DFT results

rhombohedral PbSi5N8 in No. 166, +1.5% biaxial strain in the (0001) plane; GGA-PBEsol; a-axis lattice constant: 5.736 Å; c: 14.19 Å; crystal density: 5.663 g/cc; mean nearest-neighbour distance: 1.871 Å; d_min(Pb–first shell): 2.148 Å; distance from Pb to its farthest first-shell neighbor: 2.148 Å
Fe4SnGe7 in Amm2, -2% biaxial strain in the (100) plane; GGA-PBEsol; mean density of states in a window of roughly ±0.4 eV centred on EF: 0.611 states/eV per atom; electron spin polarization in an energy window around EF: -34.48 %; largest on-site spin moment: 1.075 μB; total energy per atom referenced to zero strain: 10.80 meV/atom; average in-plane stress (tensile positive): -5.917 GPa
monoclinic Nb2S5 in No. 5; GGA-PBE; min. NN distance for Nb: 2.254 Å
cubic AuYNa2Br6 in No. 225, on the lattice of Na2YAuCl6; HSE; computed minimum vertical band gap: 3.489 eV